ordered Sr$_{0.5}$Ca$_{0.5}$Co$_{2}$GaB (C2) was studied in HSE06 (remark: doubtful: it includes the strain energy of another functional's geometry), where its energy of mixing from SrCaCo4Ga4 and SrCaCo4B4 in the F222 structure equals 109.3 meV/atom.